According to PET-OMat-S (machine-learned potential), monoclinic NaCrMoS<sub>4</sub> [P2/m] has a formation energy of -0.73 eV/atom.